DFT results

## AlGaCu₂La in #129
r2SCAN results
permittivity at 633 nm (ε1): -5.2
permittivity at 633 nm (ε2): 13

## ZrCo2Al5 in I4/mmm
r2SCAN results
permittivity at 633 nm (ε1): 5.3
permittivity at 633 nm (ε2): 18

## Zr₃Te₄ in #176
r²SCAN+rVV10 results
permittivity at 633 nm (ε1): 5.2
permittivity at 633 nm (ε2): 9.6

## RhVNb₂ in #131
r2SCAN results
permittivity at 633 nm (ε1): -6.4
permittivity at 633 nm (ε2): 37

## Al₂₀Ti₂Y in #227
r2SCAN results
permittivity at 633 nm (ε1): -17
permittivity at 633 nm (ε2): 30

## TiTaMnRu in F-43m
r2SCAN results
permittivity at 633 nm (ε1): 24
permittivity at 633 nm (ε2): 39

## In₂PdRh in #123
r2SCAN results
permittivity at 633 nm (ε1): -2.0
permittivity at 633 nm (ε2): 9.2

## AuRhBa₂ in #11
r2SCAN results
permittivity at 633 nm (ε1): 2.9
permittivity at 633 nm (ε2): 17